Crystal; Symmetry; Case; Functional; Remark; Result; lab value
Bi₂Se₃; Pnma, #62; (0 0 1) slab, film thickness 11.4 Å; HSE06@PBE; -; calculated energy band gap 1.6 eV; bulk Bi2Se3 (phase not stated): band gap = 0.3 eV (direct)
α-NaFeO2-type KBiS₂; -; (112̄0) slab, film thickness 6.2 Å; PBE; -; CBM depth below vacuum 3.4 eV; -
Mg₂PBr; R3m, #160; (112̄0) slab, film thickness 8.5 Å; SCAN; doubtful: it includes the strain energy of another functional's geometry; E_surf 0.4 J m-2; -
MgCd₂Zn₃O₆; C2, #5; -; r²SCAN+D4; doubtful: it includes the strain energy of another functional's geometry; excess enthalpy over a mechanical mixture of P4̄m2 CdZnO₂ and P4̄m2 MgZnO₂ 5.624 meV per atom; -
wurtzite-derived beta-CuGaO₂; -; (1 0 0) slab, film thickness 13.3 Å; PBEsol; -; "mean nearest-neighbor separation 1.862 Å; separation of the film's two opposite outermost atomic planes 11.52 Å; shortest nearest-neighbor distance 1.801 Å"; -
RuFe₂Ni; P4/mmm, #123; -; PBE; -; "electronic DOS in a window of about ±0.2 eV centered on the Fermi energy 1.696 states/eV per atom; average electron speed at the Fermi level 1.836 10⁵ m/s; DOS spin polarization near EF -24.13 %; G_Hill 41.78 GPa; isotropic Young's modulus in the Voigt–Reuss–Hill (VRH) scheme 114.2 GPa; elastic stiffness c11 199.9 GPa"; -
CuFeOSe; P3m1; (11-20) surface, 7.0 Å film; revPBE; "not the ground state; doubtful"; "electronic DOS in a window of about ±0.2 eV centered on the Fermi energy 0.454 states/eV per atom; DOS spin polarization near EF 17.32 %"; -
Heusler TiCo₂Sn; -; (1 1 0) slab, film thickness 8.6 Å; PBE; -; E_surf 1.6 J m-2; -
Te₃Se₅; Pm3̄m, #221; -; WC; doubtful: it includes the strain energy of another functional's geometry; mixing energy relative to Te and Se in the Pm3̄m structure -4.293 meV per atom; -
PbO; -; 2D sheet; HSE06; -; CBM depth below vacuum 1.7 eV; -
rutile GeO₂; P4₂/mnm, #136; Sb replacing Ge, 1 out of 8; PBEsol; doubtful; ⟨d⟩ from the doped site to its 6 NNs 2.026 Å; -
Fe2Pt2NiPd; P1; -; r2SCAN; -; calculated energy band gap 0.0 eV; -